Simulation summary

Compound & Symmetry & Method & Result \\
\hline
BaHPO4·H2O & P1, triclinic & r2SCAN+rVV10 & calculated band gap 6.0 eV \\
beta-WC & - & r2SCAN+rVV10 & net moment 0.0 μB per atom \\